DFT results

HNMe2 adsorbed on chlorinated rutile TiO2(110), with 2.6 terminal Cl and 2.6 bridging Cl per nm², molecularly adsorbed at 0.87 per nm² by RPBE-D3//r2SCAN+rVV10 (remark: not checked against measurements; depends on the slab's thickness) => adsorbate binding energy E$_{b}$ (more negative = stronger binding) -1.44 eV
wurtzite ZnO with 8.33% of the anions replaced by Se, fully relaxed Zn$_{48}$O$_{44}$Se$_{4}$ supercell by r2SCAN+rVV10 => density ρ 5.820 g/cm³, effective polar-mode frequency perpendicular to the c-axis 382 cm⁻¹, effective polar phonon frequency (∥ c) 359 cm⁻¹
wurtzite GaN (P63mc), B on Ga's site next to a vacancy of N, charge +3 by r²SCAN (remark: such values missed their lab check, which had only other elements) => initial-state Ga 2p BE shift vs. the perfect crystal (avg. of 2 atoms, 3.8 Å from defect center) 1.06 eV
one Ag atom adsorbed on a freestanding 1H-MoS$_{2}$ monolayer bearing one upper-surface V_S, at 2% biaxial tension by rev-vdW-DF2 on r2SCAN+rVV10 geometries (remark: not checked against measurements) => penetration barrier from above, relative to the landing site 5.02 eV, through-sheet diffusion barrier from below, starting at the landing site 3.54 eV
β-Si$_{3}$N$_{4}$(0001) termination carrying 6.0 NH$_{2}$ + 6.0 NH per nm², adsorbed product of the step N-GaMe2* + NH3 → N-GaMe(NH2)* + CH4 (earlier: GaMe3 binds at N-H and loses Me as CH4), coverage = 0.67/nm2 by r2SCAN on r2SCAN+rVV10 geometries (remark: the product may have lower forms) => adsorbate-induced vacuum level shift relative to the adsorbate-free surface 0.29 eV
tetragonal YC$_{2}$ by r2SCAN+SOC + Boltzmann transport (remark: the same calculation in r2SCAN missed its lab check) => ρ$_{a}$(295 K), phonon-limited 18.1 μΩ cm, phonon-limited electrical resistivity along c at 295 K 9.77 μΩ cm, ρ$_{ph}$,avg at 295 K (average over directions) 14.1 μΩ cm
Cl-for-Al substitution at the CSL interface of RuAl(110) and WC-type TaN(0001) (Ta-terminated), substitution at the most compressed Al site, coverage one solute per 1.51 nm², 6 and 10 surface cells matched, relative rotation 24.7°, TaN strained 1.6% and -0.5% by r²SCAN (remark: not checked against measurements; an idealized interface, with no sites tried inside the TaN) => impurity segregation energy with respect to a substitutional lattice site in bulk RuAl (negative if bound) -0.09 eV
CH$_{2}$OH on Cl-precovered Rh(111) (7.0 Cl/nm²), surface cell area 1.01 nm² by RPBE//rev-vdW-DF2 (remark: the same calculation in rev-vdW-DF2 missed its lab check on clean surfaces) => formation energy taking CH$_{4}$(g), H$_{2}$O(g) and H$_{2}$(g) as reference states 2.50 eV, adsorption energy difference from the bare surface (positive if weaker) 0.75 eV